DFT results

orthorhombic LaNbN2 (Pnma) by r2SCAN meta-GGA → volume 14.1 Å³/atom
monoclinic HgIn4Te3 (P21/m) by r²SCAN+rVV10 → volume 28.7 Å³/atom
trigonal InSe (P-3m1) by r²SCAN+rVV10 → volume 29.4 Å³/atom
monoclinic BaSr5Nb36O96 (C2) by r2SCAN meta-GGA → volume 13.0 Å³/atom